Simulation summary

| Formula | Symmetry | Theory | V/N [Å3/atom] |
|---|---|---|---|
| TaMgC2 | R-3m | DFT (r2SCAN) | 11.6 |
| NaZn4P3 | P4/mmm | rev-vdW-DF2 | 19.0 |
| LaAgO3 | Pnma | DFT (r2SCAN) | 14.2 |
| TiCa2O4 | P2_1/c | DFT (r2SCAN) | 12.4 |